Calculated properties

When orthorhombic SrBi4Nb2O11Te (space group Pmc21) is calculated with DFT (r2SCAN), the D_calc is 7.90 g/cm3, the E_compound − E_competing phases is 4 meV atom⁻¹ and the E_coh per atom is 5.10 eV per atom.
When monoclinic calcium chromate(V) (Ca3Cr2O8) (space group C2/c) is calculated with DFT (PBEsol), the D_calc is 3.66 g/cm3, the E_compound − E_competing phases is 24 meV atom⁻¹ and the DOS at the Fermi level is 0.66 per eV per atom.
We ran r2SCAN+rVV10 on Bi2In4S9 (space group P21/m) and found that its D_calc is 5.50 g/cm3, its E_compound − E_competing phases is 4 meV atom⁻¹ and its E_coh per atom is 3.56 eV per atom.
We ran DFT (r2SCAN) on tetragonal LiCuF4 (space group I4/mcm) and found that its D_calc is 3.88 g/cm3, its E_compound − E_competing phases is 93 meV atom⁻¹ and its E_coh per atom is 3.57 eV per atom.
We ran DFT (r2SCAN) on SrTi2SnO6 (space group Amm2) and found that its D_calc is 4.95 g/cm3, its E_compound − E_competing phases is 34 meV atom⁻¹ and its E_coh per atom is 6.12 eV per atom.
We ran r2SCAN+rVV10 on triclinic K10Sn(PO4)4 (space group P1) and found that its D_calc is 2.87 g/cm3 and its E_coh per atom is 4.72 eV per atom.
We ran DFT (r2SCAN) on BePt4S5 (space group P42/m) and found that its D_calc is 8.71 g/cm3, its E_compound − E_competing phases is 130 meV atom⁻¹ and its E_coh per atom is 4.68 eV per atom.
We ran r2SCAN+U on Cu6AlTa7O22 (space group R-3) and found that its D_calc is 8.20 g/cm3 and its E_compound − E_competing phases is 22 meV atom⁻¹.
We ran r2SCAN+rVV10 on trigonal Hg3Mo8Se16 (space group P-3m1) and found that its D_calc is 7.21 g/cm3, its E_compound − E_competing phases is 25 meV atom⁻¹ and its E_coh per atom is 4.11 eV per atom.
We ran DFT (r2SCAN) on hexagonal HfBeGe (space group P63/mmc) and found that its D_calc is 9.85 g/cm3, its E_compound − E_competing phases is 7 meV atom⁻¹, its E_coh per atom is 5.26 eV per atom and its DOS at the Fermi level is 0.11 per eV per atom.
We ran DFT (r2SCAN) on trigonal NaLaAl3Si5 (space group P3m1) and found that its D_calc is 2.98 g/cm3, its E_compound − E_competing phases is 82 meV atom⁻¹, its E_coh per atom is 4.11 eV per atom and its DOS at the Fermi level is 0.22 per eV per atom.
We ran r2SCAN+rVV10 on rhombohedral ScHfIrPtSb2 (space group R3m) and found that its D_calc is 11.32 g/cm3, its E_compound − E_competing phases is 7 meV atom⁻¹ and its E_coh per atom is 6.19 eV per atom.